DFT results

At the TASK level, an O vacancy near the interface of SiO2 on 4H-SiC(1-100) (2.6 Å into the amorphous SiO2 from interface 2, at a site bonded to 2 Si) (remark: one site in one model; one charge is only metastable; the same calculation in HSE06 missed its lab check) shows a defect level (+2/0) above E$_{V}$ of 4H-SiC of -0.25 eV and a defect level (+1/0) above E$_{V}$ of 4H-SiC of -0.57 eV.